## NaIrS<sub>2</sub> [R-3m]
r2SCAN+rVV10 results
largest Brillouin figure n⁷p²/ρv: 1181 10⁻⁹ m² s/kg
change of the mean refractive index with pressure: 6.42 10⁻³ per GPa
largest stress-optic coefficient: 34.14 per TPa
largest acousto-optic figure of merit for longitudinal sound: 21.24 10⁻¹⁵ s³/kg

## Au<sub>2</sub>SO<sub>4</sub> [C222]
GGA-PBE results
magnetic moment: 0.00 μB per atom

## Li<sub>2</sub>PdNbO<sub>2</sub> [P-6m2]
r²SCAN results
formation energy: -1.75 eV per atom

## Fe<sub>6</sub>CN<sub>2</sub> [C2/m]
r²SCAN results
volume: 10.0 Å³ per atom

## NaTaO<sub>3</sub> [R3c]
PBEsol, for one domain at 0 K results
size of the longitudinal piezoelectric coefficient d along c: 27.8 pC/N

## Pb<sub>2</sub>SeI<sub>2</sub> [R-3m]
r2SCAN+rVV10 results
formation energy: -0.70 eV per atom

## LaBO<sub>3</sub> [R3m]
r²SCAN results
density: 5.37 g/cm³
energy above competing phases: 81 meV/atom
cohesive energy: 6.99 eV/atom
measured: LaBO3 (high-temperature monoclinic, P21/m): density 5.12 g/cm³ (X-ray density)

## NaPS<sub>2</sub> [C2/c]
HSE06+D3 results
magnetic moment: 0.00 μB per atom

## BaSb2O4 [C2/m]
r²SCAN results
density-of-states mass of the electrons: 1.80 mₑ
electron mass in the lightest direction: 0.73 mₑ
electron mass in the heaviest direction: 4.12 mₑ
electrons' distance to the next band at their edge: 0.45 eV
density-of-states mass of the holes: 6.17 mₑ
hole mass in the lightest direction: 0.60 mₑ

## Li<sub>3</sub>PdH<sub>4</sub> [P-6m2]
r²SCAN results
computed band gap: 0.00 eV

## NbCl<sub>4</sub> [C2/m]
r2SCAN+rVV10 results
magnetic moment: 0.00 μB per atom

## NbTeI [R3m]
derived from G0W0@r2SCAN results
computed band gap by G0W0: 1.01 eV